DFT results

DFT-r2SCAN predicts that Cu3TaSe2S2 (Cmm2) has a density of 5.68 g/cm³, an energy relative to the most stable decomposition products of -2 meV atom⁻¹ and a cohesion energy of 4.49 eV/atom. r2SCAN+rVV10 gives Ir2SnSb (Pmc21) a density of 13.82 g/cm³, an energy relative to the most stable decomposition products of 17 meV atom⁻¹, a cohesion energy of 5.64 eV/atom and a DOS at EF of 0.21 per eV per atom.